Simulation summary

PET-OMat-S (machine-learned potential) run on C2SiTi [P63mc, no. 186], -3% uniaxial strain along [0001] finished: strain energy = 9.990 meV/atom, σ (uniaxial, tension positive) = -8.759 GPa
DFT (PBEsol) run on Al2NbO8Ta [Cm, no. 8], -3% uniaxial strain along [010] finished: strain energy = 10.25 meV/atom, σ (uniaxial, tension positive) = -9.031 GPa
SCAN run on cubic cesium lead bromide [Pm-3m, no. 221], -1% biaxial strain in the (111) plane finished: strain energy = 0.596 meV/atom, average in-plane stress (tensile positive) = -0.208 GPa
DFT (PBEsol) run on Cu2O [Pn-3m], +2.4% biaxial strain in the (001) plane finished: strain energy = 1.845 meV/atom
PET-OMat-S (machine-learned potential) run on MoO6W [P4mm, no. 99], -2.4% uniaxial strain along [110] finished: strain energy = 12.22 meV/atom, σ (uniaxial, tension positive) = -11.30 GPa
MACE-MPA-0 (machine-learned potential) run on TiTaO4 [I-4m2], -2% uniaxial strain along [100] finished: strain energy = 0.677 meV/atom, σ (uniaxial, tension positive) = -1.180 GPa
PET-OMat-S (machine-learned potential) run on C5PbSi4 [R3m, no. 160], -2.4% biaxial strain in the (0001) plane finished: strain energy = 18.78 meV/atom, average in-plane stress (tensile positive) = -11.10 GPa
PET-MAD-S 1.6 (machine-learned potential) run on InN4Sc3 [R-3m, no. 166], -4.5% uniaxial strain along [0001], other dimensions held finished: strain energy = 30.65 meV/atom, σ (uniaxial, tension positive) = -19.40 GPa
PET-OMat-S (machine-learned potential) run on BiCoS3 [P4mm, no. 99], -1% uniaxial strain along [001] (remark: doubtful: it relaxed to a cell whose proportions differ from the given one's by over 8%) finished: strain energy = 0.187 meV/atom, σ (uniaxial, tension positive) = -0.329 GPa
MACE-MPA-0 (machine-learned potential) run on Ag2CuNi3Sn2 [Pm, no. 6], +0.5% biaxial strain in the (010) plane finished: strain energy = 0.376 meV/atom, average in-plane stress (tensile positive) = 0.782 GPa
PBE+D3(BJ) run on GaIn3SSe3 [P3m1, no. 156], +1.6% biaxial strain in the (0001) plane finished: strain energy = 3.405 meV/atom, average in-plane stress (tensile positive) = 1.272 GPa
PET-OMAD-S (machine-learned potential) run on nitratine (NaNO3) [R-3c], -0.75% biaxial strain in the (11-20) plane finished: strain energy = 0.247 meV/atom, average in-plane stress (tensile positive) = -0.423 GPa